Calculations on GaSb:Te (F-43m, [Te] = 1.1×10²¹ cm⁻³, 6.25% of the Sb sublattice) (ordered neutral dopants, r2SCAN+rVV10 lattice parameters of the pristine host, spin-orbit coupling neglected) with HSE06 on r2SCAN geometries (remark: this method missed its lab check; the sampled k-points may miss some valleys) yield an increase in the absorption threshold energy on adding the same number of electrons to the undoped host in jellium of 0.650 eV, a m*e,opt of the undoped host at matched carrier density with jellium compensation of 0.201 m_0 and a bare plasma frequency ωp of the dopant-free host with equally many electrons in jellium of 2.75 eV.
Calculations on an O atom (bonded to 2 In, 1 Ga and 1 Zn; 2.94 Å from the defect) at interstitial H (charge -1; as a hydroxyl; nearest metals Zn at 2.5 Å, Zn at 2.8 Å, In at 2.8 Å, In at 2.8 Å and Zn at 2.8 Å) in amorphous 5:1:3 indium-gallium-zinc oxide with HSE06 on r2SCAN geometries (remark: such values missed their lab check; a learned potential made the glass; it may ionize in a larger cell; metals trap two of the electrons, and in HSE06 such forms are almost never as stable as charge +1; includes a lasting rearrangement of the glass) yield a ¹⁷O quadrupolar coupling constant C_Q of -2.11 MHz.
With PBEsol ΔSCF on HSE06 geometries, we obtain for a Ga atom (bonded to 3 O at 1.91 to 2.00 Å and 1 In at 2.96 Å; 1.6 Å from the defect's centre; 6.6 Å into the amorphous InGaZnO4 from the other interface) at an O vacancy (charge 0; 6.5 Å into the amorphous InGaZnO4 from the interface) in a stack of all-amorphous HfO2-on-InGaZnO4 stack (remark: atoms' shifts narrowly missed their lab check; one small model of the interface) a Ga 2p BE shift vs. the same atom without the defect of -0.42 eV, an initial-state term of ΔEB(Ga 2p) relative to the same atom in the defect-free model of 0.28 eV and a final-state contribution to the Ga 2p core-level shift relative to the same atom without the defect of -0.70 eV.
With r2SCAN, we obtain for Ba on Zr's site in monoclinic ZrO2 in P21/c (net spin 1 μB at charge +1 and 0 μB at charge 0) (remark: the same atoms are lower as another defect; such energies were too low in their lab check) a vertical optical emission energy, conduction band to defect, charge +1 before capture of 2.76 eV.
With r2SCAN with half a core hole, we obtain for an O atom (neighbours Ga at 1.81 Å (which has 4 O), Ga at 1.89 Å (6 O), In at 2.03 Å (5 O); 2.52 Å from the defect) at an O vacancy (charge 0; the missing O was bonded to 2 In and 2 Ga; nearest metals Ga at 1.8 Å, In at 1.8 Å, Ga at 2.2 Å, In at 2.8 Å and Ga at 3.5 Å) in amorphous In-Ga oxide (In:Ga = 1:2) (remark: such values missed their lab check; a learned potential made the glass; includes a lasting rearrangement of the glass) an O K-edge absorption onset shift relative to the same atom without the defect of 0.03 eV and an O K-edge NEXAFS centroid shift referenced to the same atom without the defect of -0.13 eV.
With transition-state theory on RPBE//r2SCAN+rVV10, we obtain for the reaction O-Ta(NMe2)4* + O3 → O-Ta(NMe2)3(NMeCH2-OOOH)* (oxidant's insertion; following O-H* + Ta(NMe2)5 → O-Ta(NMe2)4* + HNMe2; the grafted Ta is bonded to one O of the surface) on α-cristobalite SiO2(101) with 4.9 single silanols per nm² (1.63 nm² cell) (remark: not checked against measurements; a higher saddle may lie on the way; a spin crossing wasn't calculated; an electron probably moves on adsorption; its electronic state is in doubt; one determinant describes ozone poorly; the surface has already gained unpaired spins) a log10 of the surface reaction rate constant in s⁻¹, starting from the adsorbed state, at 100 °C of 4.2, a log10 of the surface reaction rate constant in s⁻¹, starting from the adsorbed state, at 200 °C of 5.8, a log10 of the surface reaction rate constant in s⁻¹, starting from the adsorbed state, at 300 °C of 6.9 and a log10 of the surface reaction rate constant in s⁻¹, starting from the adsorbed state, at 400 °C of 7.6.
Calculations on the N-Ca pair (N_O–Ca_Hf) in monoclinic hafnium(IV) oxide (charge +2, spin 1/2, on the O site with 3 Hf at a mean 2.08 Å, about C1 symmetry, nucleus: O with 1 N at 1.36 Å, 2 Hf at 2.12 to 2.40 Å and 1 Ca at 2.29 Å, 1.36 Å from the atom with the most spin) with r2SCAN on HSE06 geometries yield an e²qQ/h for ¹⁷O of -11.0 MHz and a spin density integrated over the atom's Voronoi cell of 0.122 electrons.
Calculations on P on In's site in zinc-blende InP in F-43m (charge +1, spin 1/2, about C3v symmetry) with r2SCAN on HSE06 geometries (remark: its structure isn't quite that of the measured centre) yield a total spin-up minus spin-down population of the In atoms of 0.12 electrons and a total spin-up minus spin-down population of the P atoms of 0.88 electrons.